| Formula | Case | Functional | Remark | Mean reaction energy (from zero up to this coverage) [eV] |
|---|---|---|---|---|
| clean (2×2) adatom-reconstructed Si(111) surface, with rest atoms, after uptake of 1.3 Br atoms/nm² | reaction HBr(g) → Br(surface) + 1/2 H2(g), 1.53 nm² surface cell | rev-vdW-DF2//r2SCAN+rVV10 | r2SCAN+rVV10 missed its lab check on metals | -1.73 |